DFT results

Crystal	Space group	Functional	Bulk modulus B [GPa]
Al5TaTi4	P2/m, monoclinic	PET-OMat-S (machine-learned potential)	119
AgYS2	P2/m, monoclinic	DFT (PBEsol)	62
Sc6Zn5Si	Cmmm	PET-OMAD-S (machine-learned potential)	80
InZrSc	P63/mmc, hexagonal	DFT (PBEsol)	89
Sn2Co4Fe3Mn5Si2	I-42m, tetragonal	PET-OMat-S (machine-learned potential)	137
Ge2PtS2Te2	C2/m, monoclinic	rVV10	39
Co5Mo3	Cmmm, orthorhombic	DFT (PBEsol)	284
W2TaTi	Imm2, orthorhombic	vdW-DF2	193
Y3LaSi4	Amm2, orthorhombic	MACE-MPA-0 (machine-learned potential)	74
WMoC	P-3m1	MACE-MPA-0 (machine-learned potential)	268
AlPdBaSi2	I-4m2, tetragonal	PET-OMAD-S (machine-learned potential)	80
Cu2Al2SSe3	C2	SevenNet-l3i5 (machine-learned potential)	68